1. Hf2ZrTiO8 [Pmm2]: LDA calculated E_gap 2.26 eV
2. monoclinic Cu1 O2 Rb3 [#14], +4.5% shear strain between [100] and [010]: PBEsol calculated E_gap 1.50 eV
3. orthorhombic Ni1 Pd1 Pt1 Ru3 [#25], -1% biaxial strain in the (001) plane: LDA calculated E_gap 0.00 eV
4. Mg3CoF8 [Cmmm]: PBE+U calculated E_gap 3.67 eV
5. trigonal ordered In₀.₅Al₀.₅N [#156], +1.5% uniaxial strain along [0001]: HSEsol calculated E_gap 1.43 eV; vs observed: In0.5Al0.5N (alloy, wurtzite, P63mc): optical gap 2.56 eV (film, sputtered on sapphire, degenerate n-type 10^20-10^21 cm-3, Burstein-Moss shifted)
6. tetragonal ordered Zr₀.₄Ti₀.₆N [#139], +0.75% biaxial strain in the (001) plane: PBE calculated E_gap 0.00 eV
7. rhombohedral Cd1 Li2 P2 Zn1 [#160]: WC calculated E_gap 0.93 eV
8. tetragonal O6 Sr2 Ti1 Zr1 [#99]: optB86b-vdW calculated E_gap 1.94 eV
9. tetragonal Mg1 O2 Sn1 [#99]: LDA calculated E_gap 1.31 eV
10. HfZrO4 [Pmmn], +1% uniaxial strain along [010]: PBE calculated E_gap 4.15 eV
11. anatase TiO2 [I41/amd], at 12 GPa: HSE06 calculated E_gap 3.51 eV; vs observed: TiO2 (anatase, I41/amd) at ambient pressure: band gap 3.2 eV (bulk)
12. monoclinic Ir1 S4 Ta1 [#10]: rev-vdW-DF2 calculated E_gap 0.00 eV
13. W5GeSi9 [Imm2], -3.6% uniaxial strain along [010]: PBEsol calculated E_gap 0.00 eV
14. PbBr2, sheet: r2SCAN+rVV10 calculated E_gap 3.15 eV
15. cubic SbRb3 [Fm-3m]: PBE+SOC calculated E_gap 0.38 eV; vs observed: band gap 1.0 eV (β)
16. La2Y2Lu2O9 [P3m1]: WC calculated E_gap 3.49 eV
17. trigonal Al1 In1 N3 Sc1 [#156], -4.5% uniaxial strain along [1-100], other dimensions held: HSE06 calculated E_gap 2.68 eV
18. orthorhombic Al1 B2 N2 P1 [#38]: PBE0 calculated E_gap 2.17 eV
19. CsSrBr3 [P1], at 2 GPa: HSE06@PBE calculated E_gap 5.48 eV
20. AlNbTe4 [I222], +2.25% shear strain between [010] and [001]: B3PW91 calculated E_gap 1.42 eV
21. orthorhombic Co1 Mn1 Ni1 Pd1 [#47]: PW91 calculated E_gap 0.00 eV
22. monoclinic Ge3 Hf1 N8 Si1 Sn1 [#6], +1.5% uniaxial strain along [100], other dimensions held: PBE0@PBE (remark: doubtful: the step to a band edge, which was taken from another method's bands, may not hold here) calculated E_gap 3.34 eV
23. cubic lithium hydride [#225], +2% biaxial strain in the (001) plane, other dimensions held: GW (G0W0 from PBE) calculated E_gap 4.67 eV
24. monoclinic Cd1 Se1 Te2 Zn2 [#8], -2.4% biaxial strain in the (010) plane: PBE0@PBE calculated E_gap 2.31 eV